Computed values

HfNb<sub>2</sub>MoO<sub>6</sub> (No. 146), fixed HfV<sub>2</sub>MoO<sub>6</sub> cell; PBEsol+DMFT; largest lasting moment of a d shell in the paramagnet: 0.555 μB; largest instantaneous moment of a d shell: 1.625 μB; mass enhancement of the quasiparticles: 1.407
RuN2 (Pnnm); PBEsol+DMFT; largest lasting moment of a d shell in the paramagnet: 0.134 μB; largest instantaneous moment of a d shell: 1.465 μB; mass enhancement of the quasiparticles: 1.192
Ti<sub>2</sub>N<sub>2</sub>S (No. 139), fixed Hf<sub>2</sub>N<sub>2</sub>S cell; PBEsol+DMFT; largest lasting moment of a d shell in the paramagnet: 0.000 μB; largest instantaneous moment of a d shell: 1.344 μB
δ-Ni<sub>2</sub>Al<sub>3</sub> (No. 164); PBEsol+DMFT; largest lasting moment of a d shell in the paramagnet: 0.006 μB; largest instantaneous moment of a d shell: 0.939 μB; mass enhancement of the quasiparticles: 1.100
NbZnPt<sub>2</sub> (No. 123); PBEsol+DMFT; largest lasting moment of a d shell in the paramagnet: 0.272 μB; largest instantaneous moment of a d shell: 1.774 μB; mass enhancement of the quasiparticles: 1.141
BaSrRuCdO<sub>6</sub> (No. 8); PBEsol+DMFT; largest lasting moment of a d shell in the paramagnet: 1.479 μB; largest instantaneous moment of a d shell: 2.121 μB
LaRhNiZn (R3m); PBEsol+DMFT; largest lasting moment of a d shell in the paramagnet: 0.087 μB; largest instantaneous moment of a d shell: 1.113 μB; mass enhancement of the quasiparticles: 1.204
Heusler NbNi2Ga (Fm-3m); PBEsol+DMFT; largest lasting moment of a d shell in the paramagnet: 0.068 μB; largest instantaneous moment of a d shell: 1.718 μB; mass enhancement of the quasiparticles: 1.275
RuW<sub>2</sub>C<sub>2</sub>N (No. 38); PBEsol+DMFT; largest lasting moment of a d shell in the paramagnet: 0.098 μB; largest instantaneous moment of a d shell: 1.604 μB; mass enhancement of the quasiparticles: 1.083
MoCl<sub>3</sub> (molybdenum trichloride) (No. 167); PBEsol+DMFT; largest lasting moment of a d shell in the paramagnet: 2.793 μB; largest instantaneous moment of a d shell: 2.989 μB
Zr<sub>3</sub>V<sub>3</sub>SiAs<sub>2</sub> (No. 189), fixed Zr<sub>3</sub>Ti<sub>3</sub>SiAs<sub>2</sub> cell; PBEsol+DMFT; largest lasting moment of a d shell in the paramagnet: 1.066 μB; largest instantaneous moment of a d shell: 2.161 μB; mass enhancement of the quasiparticles: 1.922
MgRuIrGe (No. 216); PBEsol+DMFT; largest lasting moment of a d shell in the paramagnet: 0.054 μB; largest instantaneous moment of a d shell: 1.364 μB; mass enhancement of the quasiparticles: 1.095